First-principles data

[HSE06] wurtzite aluminum nitride (P6_3mc), S_N-Ge_Al associate, charge -1, spin 1/2, about Cs symmetry, nucleus: N with 4 Al at 1.86 to 1.92 Å, 3.11 Å from the atom with the most spin, mean of 2 alike: smallest-magnitude principal value of the ¹⁴N hyperfine tensor = 7.67 MHz, nitrogen-14 hyperfine interaction tensor eigenvalue with the middle absolute value = 7.70 MHz, largest-magnitude principal value of the ¹⁴N hyperfine tensor = 9.95 MHz, core-polarization contribution to the ¹⁴N isotropic hyperfine coupling constant = -0.49 MHz